Simulation summary

La2GaAl4Si (space group Amm2) by optB88-vdW (remark: doubtful: it includes the strain energy of another functional's geometry) => energy of mixing from La2GaAl5 and La2GaSi5 in the Amm2 structure -24.11 meV/atom
lanthanum gallium aluminum silicide (La₂GaAl₂Si₃) (space group Pm, No. 6) by DFT-PBEsol (remark: doubtful) => energy of mixing from La2GaAl5 and La2GaSi5 in the Amm2 structure -22.72 meV/atom